First-principles data

## Mn5Co6Si (Immm)
DFT-r2SCAN results
E_f: -0.3 eV/atom

## C4N5S3 (P-1), at 2 gigapascals
DFT-r2SCAN results
average DOS within approximately ±0.4 eV of the Fermi level: 0.161 states/eV per atom

## Co2Pt2Ni3 (Cm)
SevenNet-l3i5 (machine-learned potential) results
remark: without LO-TO splitting
maximum zone-center phonon frequency (no LO-TO splitting): 254 cm^-1

## Sn3SiO8 (C222)
DFT-r2SCAN results
bulk modulus: 182 GPa